Computed values

In2GeSe4 [C2/m] / optB86b-vdW / heat of formation: -0.40 eV/atom
BaS2 [C2/c] / r²SCAN / heat of formation: -1.67 eV/atom
Bi2Po3 [R-3m] / vdW-DF-cx / heat of formation: -0.12 eV/atom
CrNa4O5 [P1] / r2SCAN+U / heat of formation: -1.81 eV/atom
RhThSb [F-43m] / r²SCAN / heat of formation: -1.18 eV/atom
In4CdSb4S [R3m] / r2SCAN+rVV10 / heat of formation: -0.28 eV/atom
AgLi2F3 [P-3m1] / r2SCAN+rVV10 / heat of formation: -2.50 eV/atom
Al3Pd2Ti [P-3m1] / r²SCAN / heat of formation: -0.68 eV/atom